Computed values

1. Nb4GaC3 [P6_3/mmc]: r²SCAN ΔEf -0.7 eV/atom